Calculated properties

Q: What does r2SCAN+rVV10, against HSE06's band edges give for interstitial H in AsSe2 (C2)?
A: The donor ionization energy is 0.98 eV, the defect acceptor level above the valence band edge is 0.79 eV, the depth of the deepest CTL from the closest band edge is 0.79 eV and the E$_{f}$(H_i⁺, E$_{F}$ = E$_{VBM}$) is 0.62 eV.

Task: estimate the r2SCAN meta-GGA result for a NiScB$_{2}$(111) slab (Cmcm, No. 63) (no spin).
Answer: γ$_{surf}$ 2.43 J m-2